At the r2SCAN meta-GGA level, cubic Hf10Ta6C15 (Im-3m) shows a bulk modulus K of 267 GPa.

At the r2SCAN meta-GGA level, BaSr11Fe8O24 (C2/m) shows a bulk modulus K of 118 GPa.

According to r2SCAN+rVV10, orthorhombic MgBeI4 (I222) has a bulk modulus K of 9 GPa.

According to r2SCAN meta-GGA, tetragonal YAgTe2 (P-42_1m) has a bulk modulus K of 45 GPa.

At the r2SCAN meta-GGA level, tetragonal Ti6Ni17Ge4Si3 (I4mm) shows a bulk modulus K of 205 GPa.

At the r2SCAN+rVV10 level, monoclinic K3SbO4 (P2/c) shows a bulk modulus K of 60 GPa.

At the r2SCAN meta-GGA level, orthorhombic Ni5Pd4 (Immm) shows a bulk modulus K of 183 GPa.

At the r2SCAN meta-GGA level, orthorhombic BaZrP2 (Pmmn) shows a bulk modulus K of 53 GPa.

At the r2SCAN meta-GGA level, orthorhombic Ti3InGa2 (Pmma) shows a bulk modulus K of 114 GPa.

At the r2SCAN meta-GGA level, monoclinic TaNi5PtTe2 (C2/m) shows a bulk modulus K of 112 GPa.

According to r2SCAN meta-GGA, skutterudite BaRu4Sb12 has a bulk modulus K of 100 GPa.

At the DFT (PBEsol) level, L12 Pt3Sn shows a bulk modulus K of 230 GPa.